{"compound": "otherwise H-covered Si(001)-2×1, strained by +1.5% in its plane", "system": "reaction Cl* + H* → HCl(g) (recombinative desorption) with one atom from each of two neighbouring top atoms that aren't dimerised (SiH-Cl and SiH-H), 2.44 nm² cell", "method": "r2SCAN+rVV10", "remark": "this method missed its lab check on barriers; a lower path may exist", "forward reaction barrier, E_a,fwd [eV]": 2.14, "ΔE‡_rev (adsorbed products) [eV]": 1.31}
{"compound": "α-cristobalite SiO2(101) with 4.9 single silanols per nm²", "system": "reaction O-H* + Si2H6 → O-SiH2(SiH3)* + H2 (first ligand exchange), 1.63 nm² cell", "method": "HSE06-D3(BJ)//r2SCAN+rVV10", "remark": "r2SCAN+rVV10 missed its lab check on barriers", "energy barrier relative to the adsorbed reactants [eV]": 1.69, "E(TS) − E(separated reactants) [eV]": 1.26, "ΔE‡_rev (adsorbed products → TS) [eV]": 2.27, "effective activation barrier E_eff (maximum height of any state above any preceding state, desorption included) [eV]": 1.69}